Q: What does r²SCAN+rVV10 give for a shorted capacitor of polar (Pca21) Hf0.5Zr0.5O2 (001) between Rh(110) electrodes (8 cation planes thick, ordered alloy, fcc Rh strained to fit the film, abrupt single-domain model, polarization counted from cubic fluorite, polarized from bottom to top, with one O moved from the film's outermost layer into the electrode at the bottom interface, one per 79 Å², neutral cell) (remark: not checked against measurements; the moved atom left the layer that it was put in)?
A: The distance from the moved O to the nearest Hf (after relaxation) is 2.97 Å.